compound; case; method; remark; areal density of contacts between hafnium in the film and oxygen in the electrode [per nm²]; minimum distance between Hf in the film and O in the electrode [angstrom]; mean contact distance d(Hf_film–O_electrode) [angstrom]; areal density of contacts between hafnium in the film and ruthenium in the electrode [per nm²]; minimum distance between Hf in the film and Ru in the electrode [angstrom]; mean contact distance d(Hf_film–Ru_electrode) [angstrom]
orthorhombic (Pca2_1) Hf₀.₅Zr₀.₅O₂(001) ferroelectric capacitor with O-terminated RuO₂(100) electrodes at zero bias; 8 cation planes thick, ordered alloy, rutile RuO2 strained to fit the film, abrupt single-domain model, polarization counted from cubic fluorite, with 1/2 O removed for each outermost cation at its top interface, polarized away from the top interface, at the interface that the polarization points toward; r2SCAN+rVV10; "not checked against measurements; the film reconstructed here"; 5.0; 2.01; 2.08; 7.6; 2.69; 3.32